formula  space group  functional  auxiliary-field QMC cohesive energy E_coh [eV atom⁻¹]  relative correlation contribution to the cohesive energy [%]
LiBe2AlO4  R-3m  AFQMC on cohesion (with the RPA's size correction)  5.92  27